A recoil event initiated on the silicon sublattice of hexagonal carborundum (SiC) (P6_3mc) (4H stacking, 192-atom box at 0 K, recoil from one of the crystallographically distinct sites, bound to 4 carbon atoms, knock-on direction tilted about 3° from [10-10] and 17° from aiming at a bonded neighbour, with the C atom 1.8 Å ahead lying 0.5 Å off the recoil line) was studied in r²SCAN molecular dynamics, where its maximum kinetic energy of any atom other than the PKA at a recoil energy of 29.7 eV equals 13.5 eV.
Butanethiol adsorbed on F-terminated amorphous HfO2 (6.7 F nm⁻²) (in-plane cell area 1.19 nm²) was studied in rev-vdW-DF2//r²SCAN+rVV10 (remark: not checked against measurements; includes a rearrangement of the surface; one patch of a glass that a learned potential made; the slab has a lower form), where its adsorption energy for molecular (undissociated) adsorption, negative if favorable equals -1.18 eV.
Within ωB97M-V//r²SCAN+rVV10, the reaction Hf-O-H* + Zr(NMe2)4 → Hf-O-Zr(NMe2)3* + HNMe2 (next cycle's ligand exchange; following O-H* + HfCl4 → O-HfCl3* + HCl and then O-HfCl3* + H2O → O-HfCl2(OH)* + HCl and then O-HfCl2(OH)* + H2O → O-HfCl(OH)2* + HCl and then O-HfCl(OH)2* + H2O → O-Hf(OH)3* + HCl; the grafted Hf is bonded to one O and one OH of the surface) on α-cristobalite SiO2(101) with 4.9 single silanols per nm² (1.63 nm² cell) (remark: not checked against measurements) is found to have an adsorption energy before reaction, E(adsorbed) − E(separated) of -2.31 eV, an overall reaction energy, from separated reactants to separated products of -1.63 eV, a reaction energy from separated reactants to separated products, best site found of -1.74 eV, a reaction energy from separated reactants to adsorbed products, before desorption of -3.07 eV and an energy of desorption of the gaseous product of 1.44 eV.
the electron-induced heterolysis Ni(CO)(PF3) → Ni(CO)⁺ + PF3⁻ in the gas phase was studied in PBE0-D3(BJ)//ωB97X-D3(BJ) (remark: not checked against measurements; the double hybrid and the other functionals disagree), where its thermochemical onset at 0 K equals 9.18 eV.